Calculated properties

Q: What does DFT (r2SCAN) give for the point defect Ce_La in BaLa2ZnS5 (space group I4/mcm) (1 in 8)?
A: The substitution energy is 0.27 eV.

Task: estimate the vdW-DF3-opt2 result for the point defect Ta_Zr in ZrIr2 (space group I41/amd) (1 in 8) (remark: doubtful: it includes the strain energy of another functional's geometry).
Answer: substitution energy 0.31 eV